Simulation summary

1. Ti2Ni2Zn3(0001) in R-3m, 12.4 Å film: PBEsol density of states within about 0.2 eV of the Fermi level 0.635 states/eV per atom
2. MgScAu2(110) in Fm-3m, 9.3 Å film: r2SCAN density of states within about 0.2 eV of the Fermi level 0.547 states/eV per atom
3. BaPdGa, film with its surfaces parallel to the (110) planes, about 10 Å thick (on the ordered crystal's own axes), with La for the outermost Ba: r2SCAN density of states within about 0.2 eV of the Fermi level 0.681 states/eV per atom
4. CdSn4Te5 in I4: PBEsol density of states within about 0.2 eV of the Fermi level 0.129 states/eV per atom, shear modulus (Hill average) 24.37 GPa, Young's modulus (Hill average) 62.60 GPa, elastic constant C11 105.6 GPa, elastic constant C12 33.05 GPa, elastic constant C13 9.01 GPa
5. Zr4N5, (100) film, about 11 Å thick, with C for the outermost N: PBEsol density of states within about 0.2 eV of the Fermi level 0.147 states/eV per atom
6. SrAl(10-10) in P63/mmc, 3.9 Å film: PBEsol (remark: doubtful) density of states within about 0.2 eV of the Fermi level 1.086 states/eV per atom
7. Sc4Pt2AgZn(11-20) in R-3m, 4.7 Å film: HSE06 density of states within about 0.2 eV of the Fermi level 0.650 states/eV per atom
8. SrZrPt2, (110) film, about 10 Å thick (on the ordered crystal's own axes), with La for the outermost Sr: TASK density of states within about 0.2 eV of the Fermi level 0.461 states/eV per atom
9. Pd8Zn2As(001) in Immm, 6.6 Å film: r²SCAN+SOC density of states within about 0.2 eV of the Fermi level 0.535 states/eV per atom
10. Hf3ZrCo2 in Pmc21, (110) surface, 11.4 Å film: r2SCAN density of states within about 0.2 eV of the Fermi level 0.763 states/eV per atom
11. TaSnS4 in C2/m, 2D sheet, 3 layers: LDA density of states within about 0.2 eV of the Fermi level 0.413 states/eV per atom
12. La3Ru2Cu4 in C2/m, (001) surface, 8.0 Å film: TASK density of states within about 0.2 eV of the Fermi level 0.368 states/eV per atom
13. Sc2Co3Ga in P63/mmc, (10-10) surface, 12.9 Å film: r²SCAN+rVV10 density of states within about 0.2 eV of the Fermi level 0.626 states/eV per atom, spin polarisation near the Fermi level -22.52 %, largest spin moment on one atom 1.861 μB
14. ZrRuAl in P-62m, (10-10) surface, 21.0 Å film: HSE12s density of states within about 0.2 eV of the Fermi level 0.552 states/eV per atom
15. SrAuP in P-6m2: r2SCAN density of states within about 0.2 eV of the Fermi level 0.232 states/eV per atom, mean Fermi velocity 3.971 10⁵ m/s
16. PtPd4Bi in C2/m: r²SCAN+SOC density of states within about 0.2 eV of the Fermi level 0.609 states/eV per atom
17. Ti3B4(010) in Immm, 8.1 Å film: PBEsol density of states within about 0.2 eV of the Fermi level 0.643 states/eV per atom
18. Ta2Mo3 in R-3m, (0001) surface, 9.3 Å film: HSE12s density of states within about 0.2 eV of the Fermi level 0.844 states/eV per atom
19. 2H-NbTe2, 2D sheet, 2 layers: LDA density of states within about 0.2 eV of the Fermi level 0.956 states/eV per atom
20. Co2NiAgAl4(100) in Cmmm, 15.1 Å film: r2SCAN density of states within about 0.2 eV of the Fermi level 0.477 states/eV per atom
21. HfZrAg2 in P4mm, (110) surface, 4.8 Å film: PBEsol density of states within about 0.2 eV of the Fermi level 1.168 states/eV per atom
22. PdNiP, film with its surfaces parallel to the (100) planes, about 14 Å thick (on the ordered crystal's own axes), with Co for the outermost Ni: HSE06 density of states within about 0.2 eV of the Fermi level 0.359 states/eV per atom
23. RaMnSbF(100) in P4/nmm, 9.0 Å film: HSE03 (remark: not the ground state) density of states within about 0.2 eV of the Fermi level 0.299 states/eV per atom, spin polarisation near the Fermi level 74.45 %, largest spin moment on one atom 4.085 μB
24. TaAs2(110) in I4/mmm, 9.6 Å film: optB88-vdW density of states within about 0.2 eV of the Fermi level 0.348 states/eV per atom